Simulation summary

According to r2SCAN+D3(BJ)-ATM, NbPdWZr (space group Immm) (+1% uniaxial strain along [010]) has a volume per atom of 17.3 Å³/atom.
At the PBEsol level, TiTa2W3N6 (space group P3m1) (remark: doubtful) shows a ρab (phonon-limited, 300 K) of 151.7 micro-ohm cm, a phonon-limited electrical resistivity ρc at 300 K of 1291 micro-ohm cm, a λe-ph of 2.334 and an electronic mean free path ℓ at 300 K of 1.059 nm.
According to HSEsol, B2NRh2Sr (space group I4/mmm) (at 10 GPa) (remark: without LO-TO splitting) has a highest optical phonon frequency at Γ of 1272 cm⁻¹.
At the LDA level, Br7ClSr4 (space group Pm) shows a hole conductivity effective mass (directional harmonic mean) of 1.129 m₀ and an energy of mixing ΔE_mix (reference states: SrBr2 and SrCl2, both in space group Pnma) of 5.076 meV atom⁻¹.
At the mBEEF level, TaZr2TiN4 (space group Pmm2) shows a calculated E_gap of 0.00 eV.
According to r2SCAN, Mg2O8PbSnZn2 (space group C2/m) (remark: without LO-TO splitting) has a highest optical phonon frequency at Γ of 627 cm⁻¹.
At the MS0 level, AuO2Y2 (space group I4/mmm) shows a density of states within about 0.2 eV of the Fermi energy of 0.167 states/eV per atom.
At the HSEsol level, CuMoNbTi (space group F-43m) (+1% biaxial strain in the (001) plane, other dimensions held) shows a lowest optical phonon frequency at Γ (imaginary shown as negative) of 172.6 cm⁻¹.
At the r2SCAN+SOC level, Cu2Ga4Sc (space group R-3m) (on the lattice of ScIr2Ga4) shows a density of states within about 0.2 eV of the Fermi energy of 0.310 states/eV per atom.
According to PBEsol, AgS4Sn2Y (space group P2/m) has a Debye characteristic temperature from elastic data of 266.4 K.
According to optB88-vdW, LuRb2S4Sc (space group P-3m1) has a formation energy of -2.12 eV atom⁻¹.
At the PET-OMAD-S (machine-learned potential) level, BiSTe (space group C2/m) (+3.6% uniaxial strain along [010]) shows a volume per atom of 30.5 Å³/atom.